gaseous SeI, name: selenium monoiodide by ωB97X-D3(BJ) → Se-I distance 2.425 Å